Computed values

DD-r2SCAN + one-dimensional multiphonon theory with HSE06 coupling predicts that a complex of a missing silicon atom and boron incorporated on the germanium sublattice in zinc-blende Si0.5Ge0.5 (space group F-43m, No. 216) (an ordered alloy, net spin 2 μB at charge -1 and 1 μB at charge -2) (remark: the spin is unsure; the pair isn't bound at some charges; the carrier changes its orbital on the way; from an extrapolated curve; such values missed their lab check badly, and real capture can be far faster) has an electron-capture cross section of the -1 charge state at 300 K, direct multiphonon process of 1.3e-16 cm². r2SCAN + one-dimensional multiphonon theory with HSE06 coupling predicts that silver incorporated on the gallium sublattice in IGZO (space group P2/m, No. 10) (with its cations ordered, net spin 1 μB at charge -1 and 0 μB at charge -2) (remark: one charge would lose its carrier to a band; depends on where the coupling is taken; such values missed their lab check badly, and real capture can be far faster) has an electron-capture cross section of the -1 charge state at 300 K, direct multiphonon process of 1.2e-22 cm². HSE06 + one-dimensional multiphonon theory gives selenium incorporated on the oxygen sublattice in baddeleyite-type hafnium oxide (on the O site with 3 Hf neighbours at a mean 2.08 Å, net spin 0 μB at charge +4 and 1 μB at charge +3, in a metastable form at charge +4) (remark: it has rearranged away from the named sites; one charge is never the lowest (negative U); other routes probably dominate; such values missed their lab check badly, and real capture can be far faster) an electron-capture cross section of the +4 charge state at 300 K, direct multiphonon process of 3.2e-24 cm², an electron-capture cross section of the +4 charge state at 150 K, direct multiphonon process of 1.3e-24 cm², an electron-capture cross section of the +4 charge state at 450 K, direct multiphonon process of 1.8e-23 cm², a direct multiphonon electron capture coefficient at 300 K for the defect in charge state +4 of 3e-17 cm³/s and an activation energy of the electron capture cross-section near 300 K, charge state +4 of 0.08 eV. HSE06 + one-dimensional multiphonon theory predicts that a nitrogen–gallium divacancy in wurtzite gallium nitride (net spin 1 μB at charge +1 and 0 μB at charge 0) (remark: the carrier changes its orbital on the way; from an extrapolated curve; depends on where the coupling is taken; such values missed their lab check badly, and real capture can be far faster) has a hole-capture cross section of the 0 charge state at 300 K, direct multiphonon process of 1.9e-16 cm², a hole-capture cross section of the 0 charge state at 150 K, direct multiphonon process of 1.3e-16 cm², a hole-capture cross section of the 0 charge state at 450 K, direct multiphonon process of 3.3e-16 cm², a Cp (300 K, direct multiphonon capture, defect charge q = 0 before capture) of 1.9e-09 cm³/s and an Ea of the hole-capture cross-section σp(T) around 300 K (initial charge state q = 0) of 0.03 eV. r2SCAN + one-dimensional multiphonon theory with HSE06 coupling gives cobalt incorporated on the silicon sublattice in 4H-silicon carbide (on the hexagonal site of Si, net spin 0 μB at charge +1 and 1 μB at charge 0) (remark: other routes probably dominate; such values missed their lab check badly, and real capture can be far faster) a hole-capture cross section of the 0 charge state at 300 K, direct multiphonon process of 4.7e-20 cm². r2SCAN + one-dimensional multiphonon theory with HSE06 coupling predicts that a complex of hydrogen at an interstitial site and hafnium incorporated on the silicon sublattice in alpha-quartz silica (net spin 0 μB at charge +1 and 1 μB at charge 0) (remark: one charge is never the lowest (negative U); such values missed their lab check badly, and real capture can be far faster) has a hole-capture cross section of the 0 charge state at 300 K, direct multiphonon process of 1.2e-24 cm². r2SCAN + one-dimensional multiphonon theory with HSE06 coupling predicts that rhodium at an interstitial site in β-silicon nitride (net spin 0 μB at charge -1 and 1 μB at charge -2) (remark: one charge is never the lowest (negative U); such values missed their lab check badly, and real capture can be far faster) has an electron-capture cross section of the -1 charge state at 300 K, direct multiphonon process of 8.5e-20 cm². r2SCAN + one-dimensional multiphonon theory with HSE06 coupling predicts that palladium incorporated on the zinc sublattice in wurtzite zinc oxide (space group P6_3mc, No. 186) (net spin 2 μB at charge 0 and 1 μB at charge -1) (remark: one charge would lose its carrier to a band; from an extrapolated curve; other routes probably dominate; such values missed their lab check badly, and real capture can be far faster) has a hole-capture cross section of the -1 charge state at 300 K, direct multiphonon process of 6.1e-18 cm². HSE06 + one-dimensional multiphonon theory gives iridium incorporated on the indium sublattice in ZB indium phosphide (net spin 2 μB at charge 0 and 3 μB at charge -1) (remark: the spin is unsure; such values missed their lab check badly, and real capture can be far faster) an electron-capture cross section of the 0 charge state at 300 K, direct multiphonon process of 6e-17 cm², an electron-capture cross section of the 0 charge state at 150 K, direct multiphonon process of 4.7e-17 cm², an electron-capture cross section of the 0 charge state at 450 K, direct multiphonon process of 6e-17 cm², a direct multiphonon electron capture coefficient at 300 K for the defect in charge state 0 of 2.5e-09 cm³/s and an activation energy of the electron capture cross-section near 300 K, charge state 0 of 0.00 eV. DD-r2SCAN + one-dimensional multiphonon theory with HSE06 coupling gives Ca on Al's site in wurtzite AlN (space group P63mc) (net spin 2 μB at charge +1 and 1 μB at charge 0) (remark: from an extrapolated curve; such values missed their lab check badly, and real capture can be far faster) a hole-capture cross section of the 0 charge state at 300 K, direct multiphonon process of 5.1e-15 cm². DD-r2SCAN + one-dimensional multiphonon theory with HSE06 coupling gives As on O's site in β-Ga2O3 (space group C2/m) (on the O site with 3 Ga neighbours at a mean 1.87 Å, net spin 0 μB at charge +1 and 1 μB at charge 0, in a metastable form at charge 0) (remark: one charge is never the lowest (negative U); from an extrapolated curve; other routes probably dominate; such values missed their lab check badly, and real capture can be far faster) an electron-capture cross section of the +1 charge state at 300 K, direct multiphonon process of 2.1e-16 cm². r2SCAN + one-dimensional multiphonon theory with HSE06 coupling predicts that C on Si's site next to a vacancy of Si in diamond cubic Si (space group Fd-3m) (net spin 1 μB at charge -1 and 0 μB at charge -2) (remark: the spin is unsure; one charge would lose its carrier to a band; such values missed their lab check badly, and real capture can be far faster) has an electron-capture cross section of the -1 charge state at 300 K, direct multiphonon process of 9e-18 cm². r2SCAN + one-dimensional multiphonon theory with HSE06 coupling gives antimony incorporated on the aluminum sublattice in alpha-alumina (space group R-3c, No. 167) (net spin 0 μB at charge 0 and 1 μB at charge -1) (remark: from an extrapolated curve; such values missed their lab check badly, and real capture can be far faster) an electron-capture cross section of the 0 charge state at 300 K, direct multiphonon process of 1.4e-16 cm².